Calculated properties

Within RPBE at r²SCAN's lattice, the Si–Cu complex (Si_{Ga}–Cu_{Ga}) in ZB GaAs (charge -1, Cs symmetry) is found to have a mean Si–As distance over 4 neighbors of the defect Si atom in a 64-site cell with one k-point of 2.394 Å.